crystal & symmetry & method & electron effective mass [m₀] \\
\hline
Sn₂SiGeO₈ & Imm2 & PBEsol & 0.23 \\